## aq. Cl2 oxidation of In(OH)2(H2O)-AsH2 (In-As bond, InAs cluster model), 3 further explicit waters, etchant at 1 mol/L, multistep oxidation
ωB97M-V/C-PCM//B3LYP-D4 results
remark: this method missed its lab check; includes the metal's uptake of water; the metal may hold too few waters
Gibbs energy of the first intermediate relative to the separated reactants (with the bond whole and a new group other than water on the metal after the oxidant has split, 25 °C): -260.5 kJ/mol
Gibbs energy of the second intermediate relative to the separated reactants (with the bond whole and a new group other than water on the metal after the oxidant has split, 25 °C): -254.0 kJ/mol